Calculated properties

amorphous InGaZnO4, O atom (bonded to 3 In and 1 Zn; 2.62 Å from the defect) at an O vacancy holding two H (charge 0; as two H on metals; the missing O was bonded to 3 In and 1 Ga; nearest metals Ga at 1.7 Å, In at 2.1 Å, In at 2.3 Å, In at 2.6 Å and Zn at 3.4 Å) | DFT (r2SCAN) (remark: not checked against measurements; a learned potential made the glass; with the core hole its sign may differ) | O 1s binding energy shift in the initial-state approximation, relative to the O mean in the pristine film 0.41 eV | initial-state chemical shift of the O 1s XPS binding energy from the same atom's defect-free value 0.28 eV
a single Ru adatom on Mo(110) with In in a quarter of its top layer | transition-state theory on RPBE with r2SCAN+rVV10's prefactor (remark: not checked against measurements; the added element's arrangement is assumed; the prefactor is assumed, and may be tenfold off) | atomic exchange rate per path, adatom with surface atom, at 25 °C 6.7e-17 s⁻¹ | atomic exchange rate per path, adatom with surface atom, at 100 °C 3.4e-11 s⁻¹ | atomic exchange rate per path, adatom with surface atom, at 250 °C 0.00011 s⁻¹ | atomic exchange rate per path, adatom with surface atom, at 400 °C 0.45 s⁻¹
antipolar orthorhombic (Pbca) Hf0.5Zr0.5O2 with Zn on 9.38% of the cation sites and compensating vacancies on 4.69% of the O sites, stress-free, one quasi-random Zr15Hf14Zn3O61 cell | DFT (r2SCAN) (remark: not checked against measurements) | shortest pseudocubic lattice parameter 5.052 Å | intermediate pseudocubic lattice constant 5.120 Å | max(apc, bpc, cpc) 5.188 Å
c-indium oxide, zinc substituting for indium complexed with interstitial hydrogen, q = +1, S = 1/2, 6-fold coordinated In site with a mean O–In distance of 2.19 Å, approximate C1 symmetry | DD-PBE0 on HSE06 geometries | combined contribution of all hydrogen atoms to the net spin magnetisation 0.00 electrons | combined contribution of all indium atoms to the net spin magnetisation -0.02 electrons | combined contribution of all oxygen atoms to the net spin magnetisation 1.02 electrons | combined contribution of all zinc atoms to the net spin magnetisation 0.00 electrons
β-Si3N4(0001) with 6.0 OH/nm² and 6.0 NH/nm², reaction RuCpEt(CO)2 → Ru(C5H5)Et(CO)* + CO (RuCpEt(CO)2 = dicarbonyl(cyclopentadienyl)(ethyl)ruthenium), surface cell area 1.50 nm² | optB88-vdW//r2SCAN+rVV10 (remark: r2SCAN+rVV10 missed its lab check on barriers; the slab has a lower form) | activation barrier from the adsorbed state 2.06 eV | transition-state energy relative to the separated reactants 1.24 eV
isolated N⁰–La⁰ atom pair, stationary La atom bombarded by N at the stated lab energy, classical treatment, repulsive wall only, lowest state found | scalar-relativistic r2SCAN (remark: not checked against measurements) | nuclear stopping cross-section Sn(E) at E = 110 eV 54.3 eV Å² | nuclear stopping cross-section Sn(E) at E = 330 eV 99.2 eV Å² | nuclear stopping cross-section Sn(E) at E = 1101 eV 159 eV Å² | nuclear stopping cross-section Sn(E) at E = 3303 eV 216 eV Å²
interstitial H near the SiO2/4H-SiC interfaces on both polar faces, 2.0 Å into the amorphous SiO2 from interface 2, the C face, (000-1), of 4H-SiC against SiO2, bonded to 1 O at charge +1, bonded to 1 C at charge -1 | HISS (remark: one site in one model; a metastable level in HSE06; the H stays a proton, with its electrons on the stack's own atoms; the same calculation in HSE06 missed its lab check) | trap energy ET − EV for the +1/0 transition, with EV of 4H-SiC 1.66 eV
Mo(CO)3(ads) → Mo(CO)2(ads) + CO(ads) on Mo3Si(110) with Si termination | r2SCAN+rVV10//rev-vdW-DF2 (remark: the same calculation in rev-vdW-DF2 missed its lab check; an earlier saddle may be higher) | reaction barrier measured from the adsorbed reactant 0.54 eV
amorphous oxide with a metal composition of In:Ga:Zn = 3:2:1, Ga atom (neighbours O at 1.80, 1.80 and 1.87 Å; nearest metal In at 2.99 Å; 2.08 Å from the defect) at an O vacancy (charge +1; the missing O was bonded to 1 In and 2 Ga; nearest metals Ga at 1.8 Å, Ga at 2.1 Å, In at 2.6 Å, Ga at 3.3 Å and Zn at 3.6 Å) | HSE06 on r2SCAN geometries (remark: not checked against measurements; a learned potential made the glass; it may ionize in a larger cell; this method's Ga and In couplings were 30 to 70% too small in two measured radicals; the isotropic part lacks core polarization; this form is never the stable one in HSE06) | isotropic hyperfine parameter for ⁶⁹Ga 329 MHz | ⁶⁹Ga hyperfine tensor principal component with the smallest absolute value 309 MHz | principal ⁶⁹Ga hyperfine coupling constant of intermediate magnitude 312 MHz | ⁶⁹Ga hyperfine coupling Azz (largest-magnitude principal value) 366 MHz
MnCl2 surface with (10-14) orientation, top Mn atom (originally bonded to 5 Cl) carrying 1 CH3 (the surface has 1 Cl fewer), 1.58 nm² supercell | r2SCAN+rVV10 | Bader charge on Mn 1.38 e | combined Bader charge of the ligands -0.58 e | Δz(Mn), outward positive -0.02 Å | shortest Mn–surface bond length 2.44 Å | number of bonds still linking the Mn atom to the surface 3
Zr-doped CaTiO3 perovskite (6 Zr replacing Ti per 8 f.u.), one quasirandom arrangement, vanishing stress tensor, sp. gr. P21 | r2SCAN+rVV10 (remark: not checked against measurements) | largest oxygen shift from the ideal position 0.71 Å
Ta(CH3C(CH2)(CH3)N)(N(CH3)2)3 adsorbed on N-terminated ε-TaN(10-11) | rev-vdW-DF2 | shortest Ta-N distance (adsorbate Ta, surface N) 2.01 Å | shortest Ta_ads–Ta_surf distance 3.10 Å | shortest C-Ta distance (adsorbate C, surface Ta) 2.20 Å | shortest N-Ta distance (adsorbate N, surface Ta) 2.24 Å | longest C–C bond in the adsorbed species 1.55 Å | length of the longest Ta-N bond within the adsorbed species 2.45 Å
osmium (Os) (P63/mmc, #194), suspended 1.23 nm diameter [2-1-10]-oriented nanowire, 23 atoms/cell | PBEsol on rescaled r2SCAN geometries (remark: not checked against measurements) | formation energy per atom relative to the parent bulk crystal at 0 K 1.122 eV atom⁻¹ | (E − E_bulk)/A at 0 K (A the nominal surface area) 3.95 J/m^2
a-HfO2 (6.7 OH/nm²), methoxo(methyl)bis(methylcyclopentadienyl)hafnium adsorbed on a full inhibitor layer of aniline (bound by aniline + OH* → C6H6N* + H2O; 4.2 per nm²), surface cell area 1.19 nm² | r2SCAN+rVV10 (remark: one patch of a glass that a learned potential made) | nearest-neighbor distance from the molecule's Hf to inhibitor H 3.28 Å | z(Hf, precursor) − z(top heavy atom, undisturbed layer) 1.6 Å | Q_Bader(adsorbate) -0.01 e
the gas-phase dissociative electron attachment e⁻ + AsMe2(SMe) → AsMe(SMe)⁻ + CH3 | ωB97M-V//ωB97X-D3(BJ) (remark: not checked against measurements) | thermochemical threshold at 0 K 1.44 eV
an isolated pair of neutral K and Kr atoms, lowest electronic state found, relative to the separate atoms | scalar-relativistic PBE0 (remark: not checked against measurements) | interatomic potential at 0.25 Å 7545.9 eV | interatomic potential at 0.3 Å 4925.2 eV | interatomic potential at 0.35 Å 3409.5 eV | interatomic potential at 0.4 Å 2459.5 eV | interatomic potential at 0.45 Å 1762.4 eV | interatomic potential at 0.5 Å 1278.0 eV
Ag_Sn point defect in suspended monolayer 1T-SnS2 | r2SCAN+rVV10 (remark: a lower bound, as the guest's own compounds aren't counted; not checked against measurements) | neutral defect formation energy (Sn-rich, Ag from fcc Ag) 2.96 eV | neutral defect formation energy (S-rich, Ag from fcc Ag) 1.58 eV
the fourth transition state in the aqueous cleavage of the Si-O bond of SiF3-OSi(CH3)3 (a cluster model of a silylated oxide or low-k film) by OH⁻, 3 further explicit waters, etchant at 1 mol/L, associative path; at this point: Si-O breaks | B3LYP-D4/C-PCM | d(Si–O) for the bond to the leaving group 2.618 Å | imaginary frequency (absolute value) 33 cm-1
dipolar dissociation (DD) channel e⁻ + CH3CF2CH3 → F⁻ + [CH3CFCH3]⁺ + e⁻ (gas phase), parent molecule: 2,2-difluoropropane | B2GP-PLYP-D3(BJ)//ωB97X-D3(BJ) (remark: not checked against measurements) | thermochemical threshold at 0 K 8.84 eV
sapphire (alumina), carbon substituting for oxygen complexed with gallium substituting for aluminum, charge -2, C1 symmetry, local vibrational mode: the highest of 2 | PBEsol at r2SCAN's lattice (remark: its lab check passed, but had no case like this; the structure may be metastable in r2SCAN) | harmonic vibrational frequency 990 cm-1
AlH3(N(CH3)3) adsorbed on Ru(0001) precovered with 13.8 Al per nm², supercell area of 1.02 nm² | RPBE//rev-vdW-DF2 (remark: the same calculation in rev-vdW-DF2 missed its lab check on clean surfaces; an adsorbed state may be short-lived) | ΔE_ads (negative for stable adsorption) -0.10 eV
ferroelectric lithium niobate, yttrium substituting for lithium | hybrid DFT (HSE06) (remark: the host's gap is unsure) | transition level ε(2+/+) measured from the VBM 4.54 eV | transition level ε(2+/+) measured down from the CBM 0.69 eV
non-crystalline Ga-Zn oxide of metal composition Ga:Zn = 1:5, O atom (bonded to 1 Ga and 2 Zn; 3.89 Å from the defect) at interstitial H (charge -1; as a hydroxyl; nearest metals Zn at 2.5 Å, Zn at 2.5 Å, Zn at 2.6 Å, Zn at 2.6 Å and Zn at 3.1 Å) | LAK on r2SCAN geometries (remark: such values missed their lab check; a learned potential made the glass; metals trap two of the electrons, and in HSE06 such forms are almost never as stable as charge +1; includes a lasting rearrangement of the glass) | ¹⁷O NMR quadrupolar coupling parameter C_Q 4.60 MHz
P63mc ZnO containing 1.2×10²¹ cm⁻³ of Sb_Zn substitutional defects (2.78% of Zn sites), neutral impurities periodically arranged on sites of 3m symmetry, undoped crystal's r2SCAN cell dimensions, no spin-orbit interaction | HSE06 on r2SCAN geometries (remark: not checked against measurements; another form is close in energy, and other methods may prefer it) | computed VBM-referenced mean energy of the in-gap impurity band (IB) 0.68 eV | computed lower edge of the in-gap impurity band relative to the VBM 0.52 eV | computed upper limit of the impurity-induced band of gap states above the valence band maximum (VBM) 0.71 eV | proportion of in-gap impurity band states occupied by electrons 100 % | Sb character of the in-gap impurity band 24 % | combined contribution of the sites adjacent to the Sb dopant to the in-gap defect band 52 %